{"formula": "amorphous SiO2 with 4.1 OH per nm²", "case": "band of the symmetric C-H stretch of CH3 bonded to C (one mode per cell) at the reacting site before the step O-H* + O-Ru(EtCp)* → (O)2Ru* + EtCpH (earlier: Ru(EtCp)(dmpd) binds at O-H and loses dmpd as Hdmpd; dmpd = 2,4-dimethylpentadienyl), 1.5 nm² cell", "xc": "rev-vdW-DF2", "remark": "not checked against measurements; one small patch, and a learned potential made the glass", "infrared intensity (per cell, field normal to the surface) [km/mol]": 6.3}